the Bethe-Salpeter equation for an X-ray absorption spectrum (on r²SCAN's bands) run on cubic K2LiAlF6 finished: X-ray absorption cross section at the first maximum of the lithium K edge from the Bethe–Salpeter equation = 21.4 Mb
the Bethe-Salpeter equation for an X-ray absorption spectrum (on r²SCAN's bands) run on inverse perovskite LiSrH3 (space group Pm-3m) finished: X-ray absorption cross section at the first maximum of the lithium K edge from the Bethe–Salpeter equation = 8.390 Mb